pristine W(110), reaction Hf(NMe2)4 → C8H23HfN4* + H* (by C-H scission; Hf(NMe2)4 = tetrakis(dimethylamido)hafnium) at a full inhibitor layer of (tert-butyl)(dimethylamino)dimethylsilane (bound by SiMe2(tBu)(NMe2) → SiC8H20N* + ½ H2; 2.0 per nm²), less one molecule per cell,, 1.48 nm² cell / r²SCAN+rVV10 (remark: an unconfirmed saddle) / reacting C-H distance at the transition state 1.38 Å / reacting H-W distance at the transition state 1.84 Å / reacting C-W distance at the transition state 2.45 Å